Compound; Symmetry; Case; Functional; Remark; Result
(0001) surface of β-Si3N4 bearing 6.0 NH2 and 6.0 NH per square nanometer; -; band of the antisymmetric N-H stretch of weakly hydrogen-bonded NH2 bonded to Si (3 modes per cell) at the reacting site before the step N-H* + RuCp2 → N-Ru(C5H5)* + CpH, cell area 1.5 nm²; rev-vdW-DF2; such values missed their lab check in r2SCAN+rVV10; intensity-weighted harmonic frequency ΣI_iω_i/ΣI_i 3491 cm^-1
tetragonal HfSiO4 (hafnium silicate); I41/amd, tetragonal; V_O-Al_Si pair, charge 0, Cs symmetry, local vibrational mode: the 2nd highest of 2, mainly a stretch of O-Al, in a phonon gap; r2SCAN meta-GGA; its lab check passed, but had no case like this; "harmonic frequency 825 cm^-1; harmonic frequency ω with an O atom 1.72 Å away from the defect's Al labeled as ¹⁸O instead of ¹⁶O 798 cm^-1"